monoclinic Th2Mn2Ge2C [C2/m, No. 12]
functional: r²SCAN
Mn quadrupolar coupling magnitude: 40.3 MHz
highest Mn NQR frequency: 12.1 MHz
electric field gradient Vzz at Ge: 10.1 ×10²¹ V/m²
asymmetry parameter of the electric field gradient at Ge: 0.20
Ge quadrupolar coupling magnitude: 48.0 MHz
highest Ge NQR frequency: 7.97 MHz

monoclinic Ca5MnO6 [C2/m, No. 12]
functional: r2SCAN+U
atomic volume: 13 Å3/atom

monoclinic NaTl2UCl6 [C2/m, No. 12]
functional: r2SCAN+U
electron occupation of the 6s subshell per thallium atom: 2.0
DOS-weighted average of E − E_VBM over occupied Tl 6s states: -5.52 eV
electron occupation of the 6p subshell per thallium atom: 0.6
electron occupation of the 6d subshell per uranium atom: 1.7
electron occupation of the 5f subshell per uranium atom: 3.2
DOS-weighted average of E − E_VBM over occupied U 5f states: -0.10 eV

rhombohedral LaCo2Ru [R-3m, No. 166]
functional: r²SCAN
shear modulus μ: 39.7 GPa
elastic modulus (E): 106 GPa
Poisson coefficient: 0.34
theoretical density: 7.83 g/cc
B: 104 GPa
elastic anisotropy index Aᵁ: 4.2

tetragonal VNi4Ga3 [P4/mmm, No. 123]
functional: r²SCAN
average atomic basin volume of vanadium from Bader analysis: 10.3 Å^3
average atomic basin volume of nickel from Bader analysis: 12.5 Å^3
average atomic basin volume of gallium from Bader analysis: 11.8 Å^3

Sr2Ti6O11N2 [Cm]
functional: r²SCAN
E(VB) − E(VB−1): 0.42 eV

cubic ScRuRhGe [F-43m, No. 216]
functional: r²SCAN
elastic tensor component C11: 342 GPa
elastic tensor component C12: 127 GPa
elastic tensor component C44: 95.4 GPa

rhombohedral YUO4 [R-3m, No. 166]
functional: r2SCAN+U shifted to the HSE06 gap
refractive index perpendicular to the c axis at 589 nm: 2.22
refractive index along the c axis at 589 nm: 2.28

orthorhombic La3YBi4 [Cmmm, No. 65]
functional: r2SCAN+rVV10
position of the reflectivity dip: 670 nm
reflectance at the dip: 38 %

KNa2BiI6 [C2]
functional: r2SCAN+rVV10
DOS-weighted average of E − E_VBM over occupied I 5p states: -0.97 eV

orthorhombic MnF5 [Pnma, No. 62]
functional: HSE
computed smallest direct gap: 2.16 eV

Mn2AsP [Pmma]
functional: r²SCAN
⟨q_Bader⟩(Mn): 0.91 e
⟨q_Bader⟩(As): -0.83 e
⟨q_Bader⟩(P): -0.99 e

triclinic CuGeF6 [P-1, No. 2]
functional: HSE
computed bandgap: 4.8 eV

YZnPO [R-3m]
functional: r²SCAN
ratio of bulk to shear moduli (K/G): 1.75
longitudinal acoustic velocity: 6.12 km/s
vt: 3.49 km/s
average elastic wave velocity vm: 3.87 km/s
Debye temperature θD: 454 K
amorphous limit of the lattice thermal conductivity: 1.1 W/m·K

monoclinic NaNiCo3O8 [C2/m, No. 12]
functional: r2SCAN+U
me* (DOS): 12 mₑ
NC (300 K): 1.1e+21 per cm³
E(next same-spin CB) − E(lowest CB): 0.16 eV
effective mass of a hole (m*h): 4.0 mₑ
m*_DOS,h: 10 mₑ
effective valence band density of states (300 K): 8.3e+20 per cm³

Sc2ZrZnC [P4/mmm]
functional: r²SCAN
N_3d(EF) of Sc in states/(eV·Sc atom): 0.53
N_4d(EF) of Zr in states/(eV·Zr atom): 0.67
N_3d(EF) of Zn in states/(eV·Zn atom): 0.012
N_2p(EF) of C in states/(eV·C atom): 0.046

Hf2CoCu [Fm-3m]
functional: r²SCAN
unscreened Drude plasma frequency ħω_p: 4.41 eV
lowest plasmon excitation energy: 15.49 eV
opaque-surface solar absorptance α_sol: 46 %
daylight transmission at 10 nm thickness: 31 %
average interband contribution to Im(ε) in the 800–2500 nm range: 30

monoclinic RhZn4Ga [C2/c, No. 15]
functional: r²SCAN
electron occupation of the 4d subshell per rhodium atom: 8.7
occupied Rh 4d band center relative to the Fermi level: -2.69 eV
electron occupation of the 3d subshell per zinc atom: 10
occupied Zn 3d band center relative to the Fermi level: -7.82 eV
electron occupation of the 4s subshell per gallium atom: 1.5
occupied Ga 4s band center relative to the Fermi level: -7.18 eV

monoclinic PdCu2AgAu [C2/m, No. 12]
functional: r²SCAN
formation enthalpy: 0.0 eV per atom

triclinic C12H17NO3 [P-1, No. 2]
functional: r2SCAN+rVV10
electron occupation of the 2p subshell per carbon atom: 2.7
DOS-weighted average of E − E_VBM over occupied C 2p states: -4.34 eV
electron occupation of the 1s subshell per hydrogen atom: 0.7
DOS-weighted average of E − E_VBM over occupied H 1s states: -4.85 eV
electron occupation of the 2p subshell per oxygen atom: 4.6
DOS-weighted average of E − E_VBM over occupied O 2p states: -3.39 eV

rhombohedral GeBi2Po4 [R-3m, No. 166]
functional: r2SCAN+rVV10
me* (DOS): 0.094 mₑ
NC (300 K): 7.2e+17 per cm³
energy separation to the next conduction band: 0.38 eV
effective mass of a hole (m*h): 0.11 mₑ
m*_DOS,h: 0.15 mₑ
effective valence band density of states (300 K): 1.5e+18 per cm³

monoclinic LiBaPb2 [P2_1/m, No. 11]
functional: r²SCAN
density of states at the Fermi level with spin-orbit coupling: 0.39 per eV per atom

orthorhombic VRhAu [Cmcm, No. 63]
functional: r²SCAN
volume-specific absorption cross-section σ_abs/V of a small sphere in H₂O (400–700 nm): 8.8 μm²/μm³
volume-specific absorption cross-section σ_abs/V of a small sphere in H₂O (700–1350 nm): 3.3 μm²/μm³

orthorhombic YNi12B6 [Cmc2_1, No. 36]
functional: r²SCAN
electron occupation of the 4d subshell per yttrium atom: 1.9
occupied Y 4d band center relative to the Fermi level: -3.01 eV
electron occupation of the 3d subshell per nickel atom: 8.8
occupied Ni 3d band center relative to the Fermi level: -2.44 eV
electron occupation of the 2p subshell per boron atom: 2.8
occupied B 2p band center relative to the Fermi level: -4.63 eV